DFT results

## monoclinic Ag$_5$Cu$_4$ (#12), Ni-on-Ag substitution (site 2 of 3), on 1 of 20 sublattice sites
hybrid DFT (HSE06) results
remark: doubtful: it includes the strain energy of another functional's geometry
substitution energy: 0.71 eV

## monoclinic NiBF$_5$ (#15), S-on-F substitution (site 1 of 3), on 1 of 20 sublattice sites
DFT (r2SCAN) results
remark: not the ground state
substitution energy: 4.44 eV

## tetragonal TaMo (#139), Zr-on-Ta substitution (8-fold site), on 1 of 16 sublattice sites
PET-OMAD-S (machine-learned potential) results
substitution energy: 0.47 eV

## MgHgZn2Te4 (I-4), B substituting for Zn (site 1 of 2), 1 in 8
DFT (r2SCAN) results
remark: doubtful
substitution energy: 3.09 eV